Crystal & Symmetry & Case & Theory & Remark & Result \\
\hline
interstitially incorporated Bi in amorphous Ru$_{50}$Ti$_{50}$ & - & initially placed in the largest voids and relaxed, averaged over sites & PBEsol on r2SCAN geometries & not checked against measurements; a learned potential made the glass & solution energy (against bulk Bi) 1.12 eV \\
Ti$_{2}$N & P4$_{2}$/mnm & $\mathrm{Na_{i}}$ defect & DFT-r2SCAN & not checked against measurements & solution energy (against bulk Na) 6.16 eV \\
Ru2Al3 & I4/mmm & W on Al's site, the lowest of the inequivalent sites, rich limits set by the pure elements or spontaneous vacancies, ignoring other compounds & DFT-r2SCAN & not checked against measurements & solution energy (Ru-rich, W from bulk W) -0.35 eV; solution energy (Al-rich, W from bulk W) 0.93 eV \\
interstitially incorporated Sb in amorphous Ta$_{4}$N$_{5}$ & - & initially placed in the largest voids and relaxed, averaged over sites & DFT-r2SCAN & not checked against measurements; a learned potential made the glass; an estimate, as the glass settled further at some sites & solution energy (against bulk Sb) 1.52 eV \\
TiSi & Pnma & $\mathrm{Rh_{Ti}}$ defect & DFT-r2SCAN & not checked against measurements & solution energy (against bulk Rh and bulk Ti) 1.41 eV \\
W2C & P-31m & interstitial F, most stable site, F next to 8 C and 6 W, F taken from F2 gas & r2SCAN+rVV10 on rescaled r2SCAN geometries & not checked against measurements & solution energy (without zero-point energy) -0.17 eV; solution energy (with zero-point energy from r2SCAN) -0.17 eV \\
RhAl & Pm-3m & In on Al's site & DFT-r2SCAN & not checked against measurements & solution energy (against bulk In and bulk Al) 1.93 eV \\
amorphous MgSiO3 & - & one H2O molecule, at one cell's lowest site, centred 2.4 Å from the nearest atom of the undisturbed glass, closest contact H to O 1.79 Å & PBE0-D3(BJ) on r2SCAN+rVV10 geometries & not checked against measurements; a learned potential made the glass; for the intact gas, which may also react with the glass & solution energy (from the free gas, negative if bound) -0.81 eV \\
NbB2 & P6/mmm & interstitial Si & DFT-r2SCAN & not checked against measurements; the ideal crystal is unstable in this method; it pushes an atom of B off its site & solution energy (against bulk Si) 7.69 eV \\
RuTi & Pm$\bar{3}$m & $\mathrm{Ag_{Ru}}$ defect & RPBE on r2SCAN geometries & not checked against measurements & solution energy (against bulk Ag and bulk Ru) 2.43 eV \\
an extra Pd atom in amorphous Ta40W35Si25 & - & relaxed from the largest voids, mean over sites & RPBE on r2SCAN geometries & not checked against measurements; a learned potential made the glass; the glass settled further at some sites & solution energy (against bulk Pd) 0.18 eV \\
WC & P$\bar{6}$m2 & $\mathrm{Os_{C}}$ defect & DFT-r2SCAN & not checked against measurements & solution energy (against bulk Os and diamond) 8.62 eV \\